DFT results

revPBE gives fct FePt (remark: doubtful: it includes the strain energy of another functional's geometry) a total energy with respect to the CsCl structure type of -163.7 meV atom⁻¹.
GGA-PBEsol gives cubic AuPdIn (F-43m) a min. optical phonon freq. at Γ (imag. as negative) of 115.2 cm⁻¹.
optB88-vdW predicts that rhombohedral Ba2BiTaO6 (R-3) (+1% uniaxial deformation along [0001]) (remark: doubtful) has a directionally averaged hole effective mass (harmonic mean) of 0.437 m₀.
DFT-LDA predicts that cubic Na3SbSe4 has a theoretical VBM–CBM gap of 0.51 eV.
GGA-PBE gives tetragonal Hf4CrN5 (I4/m) (-2% equibiaxial strain in (001)) an electronic density of states near the Fermi level (within about 0.2 eV) of 0.362 states/eV per atom, a spin polarization around the Fermi energy of 17.01 % and a highest spin magnetic moment among all atomic sites of 2.736 μB.
r2SCAN meta-GGA predicts that InGaP2 (P3m1) (remark: doubtful: it includes the strain energy of another functional's geometry) has a ΔHf of -0.40 eV per atom.
rSCAN gives orthorhombic SnGe (Pmna) a mean atomic volume of 28.8 Å^3/atom.
GGA-PBE predicts that cubic Ca3GeAs (Pm-3m) has a mean atomic volume of 33.3 Å^3/atom.
DFT-LDA gives rhombohedral Ga4Al3N7 (R3m) a directionally averaged hole effective mass (harmonic mean) of 0.636 m₀.
PBE+D3(BJ) gives monoclinic W2Mo2S5Se3 (Pm) (+2.4% uniaxial deformation along [100]) an a-axis lattice constant of 5.666 angstrom, a b-axis lattice constant of 3.185 angstrom, a length of lattice vector c of 12.39 angstrom, a crystal density of 7.104 g/cm³, an average distance from each atom to its closest neighbor of 2.437 angstrom and a shortest Mo–X distance (X in the first shell) of 2.401 angstrom.
GGA-PBE gives an isolated sheet of TiSnSSe3 (+1% uniaxial strain along the shortest lattice vector) a theoretical VBM–CBM gap of 0.00 eV.
r2SCAN meta-GGA predicts that orthorhombic HfZrGe2O8 (Amm2) (same cell size and shape as HfZrTi2O8) has a directionally averaged hole effective mass (harmonic mean) of 2.062 m₀.
PET-OMat-S (machine-learned potential) gives cubic CsRbSnI6 (F-43m) a bulk modulus of 10 GPa.
GGA-PBEsol predicts that 1T-TiSe2 (-1.6% equibiaxial strain in (0001)) has an electronic density of states near the Fermi level (within about 0.2 eV) of 0.324 states/eV per atom and a mean carrier speed at the Fermi energy of 4.219 10⁵ m/s.
GGA-PBE gives MgZnSSe (Pmm2) (+1% uniaxial strain along [001]) a longest Mg–neighbour distance in the first coordination sphere of 2.567 angstrom and an average strain perpendicular to the loading direction of -0.377 %.
GGA-PBE predicts that AuAg2Sb (P-6m2) has an electronic density of states near the Fermi level (within about 0.2 eV) of 0.347 states/eV per atom.